P_Al substitutional defect at the coincidence-site interface of RuAl(110) and Ta-terminated WC-structured TaN(0001), area per solute 1.51 nm², supercell with 6:10 surface cells, rotation angle 24.7°, in-plane strains in TaN of 1.6% and -0.5%; DFT-r2SCAN (remark: not checked against measurements; an idealized interface, with no sites tried inside the TaN; the host has moments that may be an artifact; may not be fully relaxed; the conductor would break within itself first); E_seg,FS (substitutional site in bulk RuAl, solute on the RuAl fracture surface, negative if favourable) -0.71 eV